First-principles data

| Crystal | Symmetry | Case | Theory | Remark | Result |
|---|---|---|---|---|---|
| FOY | Pnma, #62 | V_F | DD-RSH-CAM | further charges may be stable | trap level Et − Ev (0/+) 5.73 eV; trap depth Ec − Et (0/+) 2.77 eV; trap level Et − Ev (-/0) 6.59 eV; trap depth Ec − Et (-/0) 1.92 eV |
| ordered Hg0.25Cd0.75Se | Pmn21, #31 | Se_Hg | r²SCAN+rVV10 with HSE06 band edges | - | number of unpaired electrons in the +2 charge state 0.00; number of unpaired electrons in the +1 charge state 1; number of unpaired electrons in the 0 charge state 0.00 |
| monoclinic HfO2 | - | N_O-F_O | hybrid DFT (HSE06) | - | magnetic moment (q = +5) 1 μB; magnetic moment (q = +3) 1 μB; magnetic moment (q = 0) 0 μB; magnetic moment (q = -1) 1 μB |
| c-In2O3 | - | V_In-Sn_In | hybrid DFT (HSE06) | - | metastable trap level Et − Ev (-/0) 2.02 eV; metastable trap depth Ec − Et (-/0) 0.58 eV; metastable trap level Et − Ev (2-/-) 1.56 eV; metastable trap depth Ec − Et (2-/-) 1.04 eV |
| Li4SrP2 | R-3m | C on P's site | r²SCAN with HSE06 band edges | - | number of unpaired electrons in the +1 charge state 2; number of unpaired electrons in the 0 charge state 1; number of unpaired electrons in the -1 charge state 0.00 |
| AgBSe2 | P-1 | (-111) surface, ending in Ag over Se, from the bulk band edges | hybrid DFT (HSE06) | - | ionisation energy 5.67 eV |
| CCoY2 | Immm, #71 | - | r²SCAN+rVV10 | - | overall nucleus-to-nucleus thickness of the 2D sheet 3.30 angstrom; stacking period per layer in the parent crystal 6.31 angstrom; d_min (interlayer, atom to atom) 3.87 angstrom |
| ordered AgInTe0.5Se1.5 | C2, #5 | F_Te, at the chemical potential limit most favorable to the defect | r²SCAN+rVV10 with HSE06 band edges | - | formation energy ΔEf with the Fermi level at the center of the bandgap 1.18 eV |